First-principles data

interstitial H in amorphous InGaZnO4 of low density (5.53 g/cm³), 168-atom sample no. 8 by HISS + transition-state theory with r²SCAN prefactors (remark: a learned potential made the glass; the activation energy is too high, to judge by measurements) → log D (base 10, D in cm²/s) for the +1 charge state at 100 °C -22.1, log D (base 10, D in cm²/s) for the +1 charge state at 200 °C -17.6, log D (base 10, D in cm²/s) for the +1 charge state at 300 °C -14.7, log D (base 10, D in cm²/s) for the +1 charge state at 400 °C -12.6